Calculated properties

| Crystal | Symmetry | System | Theory | Remark | Result |
|---|---|---|---|---|---|
| PdIrSi2 | P2_1/m | (010) face, 8.8 Å film | DFT-HSE06 | - | density of states within about 0.2 eV of the Fermi level 0.325 states/eV per atom |
| CuNiMg2 | Fm-3m | - | DFT (LDA) | - | density of states within about 0.2 eV of the Fermi level 0.403 states/eV per atom; mean Fermi velocity 8.148 10⁵ m/s; shear modulus (Hill average) 43.64 GPa; Young's modulus (Hill average) 112.9 GPa; elastic constant C11 116.9 GPa; elastic constant C12 78.15 GPa |
| Ni2SnTe2 | P63/mmc | sheet, 2 layers | r²SCAN+D3(BJ) | - | density of states within about 0.2 eV of the Fermi level 0.586 states/eV per atom |
| NbRu5Si4 | P4/mmm | - | TM | doubtful | density of states within about 0.2 eV of the Fermi level 0.361 states/eV per atom |
| Mo4Ta5 | I4/mmm | (110) face, 13.6 Å film | DFT-HSE06 | - | density of states within about 0.2 eV of the Fermi level 0.601 states/eV per atom |
| Al4Cu2Fe | R-3m | - | DFT-PBEsol | - | density of states within about 0.2 eV of the Fermi level 0.352 states/eV per atom |
| Co2FeB | - | (010) film, about 10 Å thick, with Mn for the outermost Co | DFT-PBEsol | - | density of states within about 0.2 eV of the Fermi level 0.937 states/eV per atom; spin polarisation near the Fermi level -46.81 %; largest spin moment on one atom 3.209 μB |
| ZnAu3Y4 | P4/mmm | (110) face, 7.5 Å film | DFT-r2SCAN | doubtful | density of states within about 0.2 eV of the Fermi level 0.804 states/eV per atom |
| Zr2HfN | R-3m | (11-20) face, 6.4 Å film | DFT-HSE06 | - | density of states within about 0.2 eV of the Fermi level 0.682 states/eV per atom |
| InCu2LaGe | P4/nmm | (100) face, 6.4 Å film | DFT-r2SCAN | - | density of states within about 0.2 eV of the Fermi level 0.563 states/eV per atom |
| TaNi3 | P63/mmc | (10-10) surface, 8.8 Å film | DFT-PBEsol | - | density of states within about 0.2 eV of the Fermi level 0.485 states/eV per atom |
| Zn3Pt2Rh | P4/mmm | - | BEEF-vdW | - | density of states within about 0.2 eV of the Fermi level 0.250 states/eV per atom; elastic constant C11 171.4 GPa; elastic constant C12 171.2 GPa; elastic constant C13 135.8 GPa; elastic constant C33 219.8 GPa; elastic constant C44 86.23 GPa |